Computed values

| Formula | System | Method | Remark | Arrhenius activation energy for desorption of the gaseous product at 250 °C [eV] | log10 of the pre-exponential of the product desorption step in s⁻¹ at 250 °C | Decadic logarithm of the rate constant for release of the gaseous product from the surface in s⁻¹ at 250 °C |
|---|---|---|---|---|---|---|
| amorphous HfO2 film surface with an areal OH density of 6.7/nm² | reaction O-H* + Mo(NtBu)2(NMe2)2 → O-Mo(NtBu)2(NMe2)* + HNMe2 (Mo(NtBu)2(NMe2)2 = bis(tert-butylimido)bis(dimethylamido)molybdenum), lateral cell area 2.39 nm², under 10 Pa of gas | transition-state theory on r²SCAN+rVV10 | not checked against measurements; one patch of a glass that a learned potential made | 0.83 | 20.0 | 12.0 |
| amorphous SiO2 film surface with an areal OH density of 4.1/nm² | reaction O-H* + Si(nBu)(OH)3 → O-Si(nBu)(OH)2* + H2O (Si(nBu)(OH)3 = butyltrihydroxysilane), lateral cell area 1.45 nm², under 10 Pa of gas | transition-state theory on r²SCAN+rVV10 | not checked against measurements; one patch of a glass that a learned potential made; the slab has a lower form; with estimated vibrations | 0.53 | 14.4 | 9.4 |